Within DFT-r2SCAN, Ge_Si-C_Si in low quartz (SiO₂) (charge state 0) is found to have a Q_O (Bader, single atom at r = 2.8 Å from the defect centre) of -1.46 e, a Q_Si (Bader, single atom at r = 3.2 Å from the defect centre) of 3.26 e, a Q_Si (Bader, single atom at r = 3.5 Å from the defect centre) of 3.26 e, a Q_Si (Bader, single atom at r = 3.6 Å from the defect centre) of 3.26 e, a Q_Si (Bader, single atom at r = 3.8 Å from the defect centre) of 3.26 e and a Q_Si (Bader, single atom at r = 3.9 Å from the defect centre) of 3.25 e.